DFT results

TbMo2Fe10 in Immm by PBEsol (remark: 4f moments left out) => highest magnetic moment on any atom 2.29 μB, saturation magnetization 1.17 T, absolute value of the spin polarization at EF 1 %, FM stabilisation energy against the most favourable competing order 6 meV per magnetic atom [measured: TbMo2Fe10 (ThMn12 type, I4/mmm): saturation moment per atom = 0.377 μB (4.2 K)]